First-principles data

Calculations on Au4In4TeSe7 (Pm) with DFT-LDA yield an average electron effective mass of 0.33 m_0.
Calculations on TaRh2 (Cmmm) with optB88-vdW yield a cell volume per atom of 15.3 Å3/atom.
With r2SCAN meta-GGA, we obtain for a V$_\text{Te}^{×}$ center in ordered Mg$_{0.5}$Zn$_{0.5}$Se$_{0.75}$Te$_{0.25}$ (Cm, monoclinic) (32-site supercell) a mean outward relaxation of the nearest neighbours around the defect of -0.233 Å and a largest displacement magnitude among host-lattice atoms of 0.835 Å.
Calculations on a Sb$_\text{Ge}$ center (site 6 of 8) in ordered GeS$_{0.375}$Se$_{0.125}$Te$_{0.5}$ (Cm, monoclinic) (dopant: Sb, 6.25%) with HSE06 hybrid DFT yield a calculated HOMO-LUMO gap of 0.000 eV.
With DFT (PBEsol), we obtain for a W$_\text{Pu}$ center in C15 PuIr$_{2}$ (1 in every 8 substituted) a length of lattice vector a of 7.437 Å, an average nearest-neighbor distance at the 16-coordinate dopant site of 3.064 Å and a relative variation of the volume per atom of -1.657 %.
With r²SCAN0, we obtain for a Cu$_\text{Ge}$ center in gamma-magnesium orthogermanate (1 in every 8 substituted) a calculated largest energy gap near the Fermi level of 3.546 eV, a calculated HOMO-LUMO gap of 3.016 eV, a total spin magnetic moment of the cell of 3 μ_B and a max. atomic spin moment m$_{s}$ of 1.201 μ_B. In experiments on Mg2GeO4 (spinel, Fd-3m), the optical gap is 5.1 eV (film, spectroscopic ellipsometry).
With r2SCAN meta-GGA, we obtain for a Br$_\text{O}$ center in Ti$_{3}$SiO (Cmcm, orthorhombic) (1 in every 6 substituted) a length of lattice vector a of 3.229 Å, a b of 10.49 Å, a unit-cell parameter c of 8.059 Å, an average nearest-neighbor distance at the 6-coordinate dopant site of 2.375 Å and a relative variation of the volume per atom of 5.374 %.
With DFT-LDA, we obtain for the (11-20) ordered Hg$_{0.4}$Zn$_{0.6}$Te surface (R3m, rhombohedral) (8.8 Å thick layer) an ionization potential of 5.35 eV.
With PET-OMat-S (machine-learned potential), we obtain for a V$_\text{S}^{×}$ center (site 1 of 3) in ordered Hg$_{0.25}$Zn$_{0.75}$S$_{0.75}$Te$_{0.25}$ (R3m, rhombohedral) (32 atoms per supercell, pure elements as reference) (remark: doubtful: the cell isn't fully relaxed) a formation enthalpy of 1.64 eV.
Calculations on a Ta$_\text{Co}^{×}$ center (site 2 of 2) in TaCo$_{6}$Al (P-6m2, hexagonal) (24-site supercell) with r2SCAN meta-GGA yield a mean outward relaxation of the nearest neighbours around the defect of 0.070 Å and a largest displacement magnitude among host-lattice atoms of 0.273 Å.
Calculations on the (110) Mg$_{2}$NbPd$_{3}$ surface (P4/mmm, tetragonal) (10.3 Å thick layer) with DFT-LDA (remark: doubtful) yield a density of states within about 0.2 eV of the Fermi energy of 0.512 states/eV per atom.
Calculations on the (111) antifluorite dimagnesium carbide surface (18.8 Å thick layer) with WC yield a conduction band minimum below the vacuum level of 2.15 eV.